Calculated properties

According to optB88-vdW//rev-vdW-DF2, CH3OH* dissociation to CH2OH* + H* on Br/Mo(321) with 6.3 Br atoms/nm² (lateral cell area: 1.11 nm²) (remark: the same calculation in rev-vdW-DF2 missed its lab check on clean surfaces' barriers; the layer rearranges into a higher form than its reference, and a lower one may exist) has an activation energy (E_a) relative to the adsorbed reactant state of 1.14 eV, an E_TS − E(separately adsorbed products) of 0.96 eV and a ΔE_a,app (covered − clean), with gas-phase reference states of 0.63 eV.